Computed values

Crystal & Space group & System & Theory & Remark & Result \\
\hline
orthorhombic V$_2$Sr$_3$O$_5$H$_2$ & #71 & substitutional N impurity at the O site ($\mathrm{N_{O}}$) (site 1 of 3), with 10% nitrogen & GGA-PBEsol & not the ground state & density of states within about 0.4 eV of the Fermi level 0.349 states/eV per atom; spin polarisation near the Fermi level 29.97 %; net spin moment of the cell 5.618 μB; largest spin moment on one atom 1.121 μB \\
tetragonal Bi$_2$Zn$_2$Ba & #139 & - & GGA-PBEsol & - & density of states within about 0.4 eV of the Fermi level 0.245 states/eV per atom \\
orthorhombic GaPt$_2$Sc$_2$ & #71 & substitutional Si impurity at the Ga site ($\mathrm{Si_{Ga}}$), 1 out of 6 & HSE & - & density of states within about 0.4 eV of the Fermi level 0.451 states/eV per atom \\
TiAgCu4 & F-43m & Au substituting for Cu, 1 in 16 & GGA-PBEsol & - & density of states within about 0.4 eV of the Fermi level 0.619 states/eV per atom \\
tetragonal Pd$_5$ScSi & #123 & neutral native Sc interstitial ($\mathrm{Sc_{i}}$), periodic cell with 28 atoms & r2SCAN+SOC & - & density of states within about 0.4 eV of the Fermi level 0.172 states/eV per atom \\
orthorhombic ordered Zr$_{0.5}$Ti$_{0.5}$TaSi$_4$ & #38 & neutral antisite Ti on the Si sublattice ($\mathrm{Ti_{Si}}$) (next to 4 Si, 2 Ta and 2 Ti), periodic cell with 36 atoms & GGA-PBEsol & doubtful: it relaxed to a cell whose proportions differ from the given one's by over 8% & density of states within about 0.4 eV of the Fermi level 0.427 states/eV per atom \\
tetragonal Al$_4$CuRu & #123 & neutral Cu vacancy defect ($\mathrm{Vac_{Cu}}$), periodic cell with 24 atoms & optB86b-vdW & - & density of states within about 0.4 eV of the Fermi level 0.481 states/eV per atom \\
orthorhombic MoTiSi & #62 & - & HSE & - & density of states within about 0.4 eV of the Fermi level 0.361 states/eV per atom \\
hexagonal Sn$_3$La$_5$Cl & #193 & substitutional C impurity at the Cl site ($\mathrm{C_{Cl}}$), 1 out of 4 & LDA & - & density of states within about 0.4 eV of the Fermi level 0.721 states/eV per atom \\
tetragonal Al$_2$CuIr$_2$FeTi$_2$ & #115 & - & r²SCAN & - & density of states within about 0.4 eV of the Fermi level 0.397 states/eV per atom \\
Ni2As & Fm-3m & Pt substituting for Ni, 1 in 16 & r2SCAN+rVV10 & - & density of states within about 0.4 eV of the Fermi level 0.774 states/eV per atom \\
HfZr2 & P6/mmm & - & HSE & - & density of states within about 0.4 eV of the Fermi level 0.612 states/eV per atom \\
Ti3CuAl2 & P2/m & neutral Al vacancy (site 1 of 3), 24-atom cell & HSE & - & density of states within about 0.4 eV of the Fermi level 0.746 states/eV per atom \\
Hf4Zr3N8 & C2/m & Sc substituting for Zr (site 2 of 2), 1 in 6 & GGA-PBEsol & - & density of states within about 0.4 eV of the Fermi level 0.202 states/eV per atom \\
hexagonal Sn$_5$AlMn$_6$Zr & #187 & - & GGA-PBEsol & - & density of states within about 0.4 eV of the Fermi level 0.623 states/eV per atom; spin polarisation near the Fermi level 7.98 %; largest spin moment on one atom 2.204 μB \\
Lu5Ga3O & Fmmm & - & r²SCAN & - & density of states within about 0.4 eV of the Fermi level 0.370 states/eV per atom \\